1. AlCu2Co2Ni (Imm2): r²SCAN magnetization M 0.6 μB/atom
2. Cu2SiSe3 (Cc), +4.5% biaxial strain in the (100) plane, other dimensions held: r²SCAN median optical transition energy 3.068 eV, strain energy 39.61 meV atom⁻¹, mean in-plane normal stress in the tension-positive convention 6.191 GPa